ScNbSi2O8 (I-4m2, tetragonal)
functional: DFT-r2SCAN
maximum squared thickness-shear coupling factor: 2.7 %
maximum effective transverse piezoelectric stress constant of a clamped thin film: 0.76 C m⁻²
largest energy harvesting figure of merit e_31,f²/ε: 4.5 GPa